Simulation summary

formula & space group & case & method & result \\
\hline
Cl2CuLi4N & #71 & (010)-oriented surface, 14.7 Å slab & PBEsol & surface energy per unit area 0.41 J/m² \\
Al12NiRu & #38 & neutral missing Al atom (next to 10 Al and 1 Ru), periodic cell with 42 atoms & r²SCAN & electronic density of states near the Fermi level (within about 0.4 eV) 0.347 states/eV per atom \\
CaMg2CdTe4 & I4/mmm & - & PBEsol & formation enthalpy -0.85 eV atom⁻¹ \\
GaIn2P3 & #31 & neutral P on the In site (site 1 of 2), periodic cell with 24 atoms & HSE12 & computed energy separation between the highest filled and lowest empty states 0.700 eV \\
Co4IrRu2 & #160 & - & MACE-MPA-0 (machine-learned potential) & G_VRH 134.6 GPa; Hill Young's modulus EH 341.4 GPa; c11 480.6 GPa; c12 169.0 GPa; c13 123.6 GPa; c33 421.3 GPa \\
AgTi4Zn & - & (110)-oriented film, around 8 angstroms thick, outermost silver swapped out for copper & r²SCAN & electronic density of states near the Fermi level (within about 0.2 eV) 0.769 states/eV per atom; spin polarization near the Fermi level 28.67 %; highest spin magnetic moment among all atomic sites 1.141 μ_B \\
CuMoNi2 & #123 & (110)-oriented surface, 3.7 Å slab & PBEsol & surface energy per unit area 2.57 J/m² \\
Pd4Sn & #43 & neutral missing Pd atom (13-fold site), periodic cell with 30 atoms & HSE06 & electronic density of states near the Fermi level (within about 0.4 eV) 0.371 states/eV per atom \\
PtNb2S6 & - & neutral Nb vacancy in a sheet, 27-atom cell & PBEsol & work function 5.14 eV \\
As2AuBa2Cu & #12 & - & PBEsol & formation enthalpy -0.84 eV atom⁻¹ \\
Au3Pd2Sn2 & #12 & (100)-oriented surface, 13.8 Å slab & r²SCAN+SOC & computed Eg 0.00 eV \\
BiMg8 & #139 & neutral missing Mg atom (next to 2 Bi and 10 Mg), in the magnesium-rich limit, using a cell of 72 atoms & PBEsol & defect formation enthalpy ΔHf 0.63 eV \\